First-principles data

## (0001)-oriented beta-Si3N4 with 6.0 OH plus 6.0 NH per nm² of surface, one impact of a neutral 25 eV Ar atom, incident along the normal, on a line that passes 1.51 Å from H 1.1 Å above the top and 0.44 Å from H 0.5 Å above the top, slab at 0 K
r²SCAN molecular dynamics results
remark: one trajectory, not a mean
greatest recoil energy of any of the slab's N atoms: 7.57 eV
greatest recoil energy of any of the slab's H atoms: 2.25 eV
greatest recoil energy of any of the slab's O atoms: 0.90 eV

## CH3OH adsorbed on Ir(211) already carrying 9.1 CO adsorbates per square nanometre, lateral cell area: 1.09 nm²
rev-vdW-DF2 results
net Bader charge on the adsorbate: 0.10 e
work function change on adsorption: -0.29 eV
highest harmonic wavenumber of the adsorbate: 3310 cm-1

## ZnTe (F-43m), Cd_Zn at the Zn core of the 30° Shockley partial dislocation, Burgers vector 1/6⟨112⟩, line along ⟨110⟩, glide plane (111), core structure: glide set, unreconstructed, one defect per 17.3 Å of line
r²SCAN results
distance from Cd to its nearest atom (in the bulk, charge 0): 2.79 Å
Löwdin charge of Cd (in the bulk, charge 0): 1.19 e
relaxation volume (in the bulk, charge 0): 12.2 Å³

## the gas-phase ligand exchange MoO2(C2H5)Br + Zn(C2H5)2 → MoO2(C2H5)2 + Zn(C2H5)Br
PBE0-D3(BJ)//ωB97X-D3(BJ) results
remark: not checked against measurements
reaction enthalpy at 298 K: -38.7 kJ/mol

## the aqueous conversion of [Zn(C6H8N3O2)(H2O)3]⁺ (octahedral, singlet, ligand bound by 1 amine N, 1 carboxyl O and 1 ring N, protonated at ring N) to [Zn(C6H8N3O2)(H2O)2]⁺ (square pyramidal, singlet, ligand bound by 1 amine N, 1 carboxyl O and 1 ring N, protonated at ring N), balanced by liquid water; ligand, in any protonation state: L-histidinate
PBE0-D3(BJ)/SMD//B3LYP-D4 with no outer waters results
remark: not checked against measurements
standard Gibbs energy change at 25 °C: -1.6 kJ/mol

## non-crystalline Ru30Ta45N25, quenched from the melt, no thermal motion
r²SCAN + Kubo-Greenwood on PBEsol geometries results
remark: this method missed its lab check on glasses; a learned potential made the glass
residual resistivity: 202 μΩ cm

## second transition state in the aqueous oxidation of the Si-Si bond of Si(OH)3-SiH(SiH3)2 (a cluster model of silicon) by peracetic acid, 3 further explicit waters, etchant at 1 mol/L, multistep oxidation; at this point: H transfer
ωB97M-V/SMD//B3LYP-D4 results
Si-Si Wiberg bond order (bond to the leaving group): 0.83
intrinsic atomic orbital charge on the central Si: 1.53 e
intrinsic atomic orbital charge on the leaving Si: -0.07 e

## CeO2 (Fm-3m), fluorite-type structure, in tension along [100], other stresses relaxed
r²SCAN results
remark: this method missed its lab check; run without spin, though a magnetic state lies lower at the highest stress; in r2SCAN an instability sets in before the peak
ideal tensile strength (first peak of the true stress): 77.2 GPa
ratio of the ideal strength to the Young's modulus: 0.246